Calculated properties

H-terminated Si(110) (one H per top-layer Si atom), F atom (bonded to Si of the surface; accepting an H bond from N) of reacted NF3 (split into F2HN (with H from the slab, with no bond to the surface) and F (on Si)), areal coverage of 0.80 per square nanometer
functional: r2SCAN+rVV10
remark: other products may be lower
bond length F-Si (to the surface): 1.64 Å
hydrogen-bond length from H to its acceptor (accepted from N): 2.02 Å
height above the adsorbate-free surface's top heavy atom: 1.3 Å